## ZrMnPd6 in P4/mmm
MACE-MPA-0 (machine-learned potential) results
volume: 16 Å³/atom

## Ag3Sb2 in Ibam
HSE06 hybrid DFT results
density of states within about 0.2 eV of the Fermi level: 0.362 states/eV per atom

## V₅Cr₃ in P4/mmm
rSCAN results
remark: doubtful: it includes the strain energy of another functional's geometry
formation energy: 0.0 eV/atom

## Be₃PbS₄ in P-43m
r2SCAN meta-GGA results
formation energy: -0.7 eV/atom

## Fe₂NiPb in P4/mmm
DFT (PBEsol) results
magnetic moment: 1.2 μB/atom

## PbGeSi₄N₈ in I-4
rSCAN results
electron effective mass: 0.45 m_e

## ditellurium iodide in C2/m, under +4.5% shear between [001] and [010]
LC-ωPBE results
theoretical band gap: 5.4 eV
observed: unstrained Te2I (phase not stated): band gap = 0.69 eV (single crystal, thermal gap from conductivity, electrical conductivity vs temperature)

## Pb₂ZrO₂Se₂ in I4/mmm
DFT (PBEsol) results
volume: 20 Å³/atom